First-principles data

1. amorphous SiO₂ surface bearing 4.1 OH groups per nm², (cyclopentadienyl)tris(dimethylamido)hafnium adsorbed on a full inhibitor layer of butyl(dimethylamino)dimethylsilane (bound by SiMe2(nBu)(NMe2) + H* → SiC6H15* + C2H7N; 2.1 per nm²), in-plane cell area 1.45 nm²: HSE06-D3(BJ)//r2SCAN+rVV10 (remark: not checked against measurements; one patch of a glass that a learned potential made; the slab has a lower form) non-dissociative adsorption energy (negative if bound) -0.83 eV